Computed values

Crystal  Case  Functional  Remark  Reactive adsorption energy relative to the gas-phase molecule (negative = exothermic) [eV]
RuO4 on the bare p(2×2)-reconstructed Si(100) surface with buckled dimers  coverage 0.85 per nm², reacted: 4 of its O on 1 Si, inserted into a surface bond, and in the surface 1 Si-Si bond opened  ωB97M-V//r2SCAN+rVV10  the same calculation in r2SCAN+rVV10 missed its lab check  -10.38
SiH3Cl/a-HfO2 with 6.7 surface OH groups per nm²  coverage 0.84 per nm², reacted: split into SiH3 (on O) and Cl (on Hf), 1 Si-Cl bond opened  r2SCAN+rVV10  not checked against measurements; one small patch, and a learned potential made the glass; other products may be lower  -1.58
ClF3 on α-cristobalite SiO2(101) with 2.4 trimethylsiloxy and 2.4 OH groups per nm²  coverage 0.61 per nm², reacted: split into CH3Cl (with CH3 from the surface, unbound), CH3F (with CH3 from the surface, unbound) and 2 × F (on Si), 3 Cl-F bonds opened  rev-vdW-DF2//r2SCAN+rVV10  not checked against measurements; one of several forms of this termination; other products may be lower  -8.67
Si2Cl6 adsorbed on bare TiN(111), ending in Ti  coverage 1.08 per nm², reacted: split into Si2 (on Ti) and 6 × Cl (on Ti), 6 Si-Cl bonds opened  vdW-DF2  the same calculation in r2SCAN+rVV10 missed its lab check; other products may be lower  -12.20
GaMe3 adsorbed on bare Si0.5Ge0.5(100), with buckled dimers (p(2×2))  coverage 0.82 per nm², reacted: split into GaC2H6 (on Ge) and CH3 (on Si), 1 Ga-C bond opened  rev-vdW-DF2//r2SCAN+rVV10  the same calculation in r2SCAN+rVV10 missed its lab check; one random arrangement of the alloy  -2.24